Calculated properties

Compound; System; Method; Remark; Polymorph energy of the bulk from which the slab was cut, measured from the monoclinic (P21/c) bulk [meV per cation]
a free-standing (001) film of 6 cation layers cut from polar orthorhombic (Pca21) Hf0.5Zr0.5O2; polar axis c, Hf and Zr in alternate planes, 1×2 cell, with 1 × (OH⁻ added on the positive face and H⁺ added on the negative face) per 53 Å² cell; r2SCAN+rVV10; not checked against measurements; 39.3
substrate-free HfO2 film 6 cation layers thick, cut parallel to the (001) plane of the tetragonal P42/nmc crystal; orientation given for a 3.6 × 3.6 × 5.2 Å bulk cell, each surface carrying 1 adsorbed NH3 per 25 Å²; PBEsol on r2SCAN+rVV10 geometries; not checked against measurements; 134.8
substrate-free ZrO2 film 6 cation layers thick, cut parallel to the (110) plane of the tetragonal P42/nmc crystal; indexed using lattice parameters 3.6, 3.6 and 5.2 Å, 1×2 simulation cell, nothing adsorbed, symmetry-restricted geometry; one-shot HSE06 on r2SCAN+rVV10 orbitals and geometries; not checked against measurements; 96.6